Ga3Al2NP4, thin film exposing the (010) face, around 8 Å in thickness, indices relative to the ordered structure's axes by LDA => electron affinity (EA) 4.3 eV
Pb3SeTe2(010) in Pmmn, orthorhombic, film thickness 12.7 Å by SG4 => electron affinity (EA) 3.5 eV
rubidium tin zinc telluride Rb2SnZn2Te4 in C2/m, monoclinic, (010) surface, film thickness 8.9 Å by r²SCAN => electron affinity (EA) 2.8 eV
ordered Ga0.4Al0.6As(010) in Cm, monoclinic, film thickness 4.0 Å by HSE03 => electron affinity (EA) 3.5 eV
ordered Cd0.2Hg0.8S0.2Te0.8(100) in Imm2, orthorhombic, film thickness 9.0 Å by GAM => electron affinity (EA) 4.2 eV
HfSnSe2Te2(010) in C2/m, monoclinic, film thickness 7.7 Å by LDA => electron affinity (EA) 5.2 eV
TlNbOBr4 in C2, monoclinic, ultrathin sheet, number of layers: 1 by HSEsol => electron affinity (EA) 5.3 eV
ordered Mg0.4Cd0.6Te(11-20) in R3m, rhombohedral, film thickness 6.9 Å by r²SCAN => electron affinity (EA) 3.4 eV